First-principles data

We ran r²SCAN on rhombohedral Sc5N4 (R-3m, no. 166) and found that its bulk elastic modulus is 154 GPa.

When lead-tin yellow type I (SnPb2O4) (P42/mbc, no. 135) is calculated with r²SCAN, the crystal density is 8.04 g/cm3, the E_compound − E_competing phases is -25 meV/atom and the crystal binding energy relative to isolated atoms is 4.40 eV atom⁻¹.

We ran r2SCAN+rVV10 on orthorhombic Mg4Te3Se (Pmn21, no. 31) and found that its bulk elastic modulus is 41 GPa.

We ran a hydrogen-like model (on r2SCAN+rVV10's band mass) on a Mg substitutional on Sb in rhombohedral Sb2Te3 (R-3m, no. 166) (remark: a hydrogen-like estimate) and found that its acceptor ionization energy is 0.00 eV and its deepest defect transition level, from the nearer of the VBM and CBM is 0.00 eV.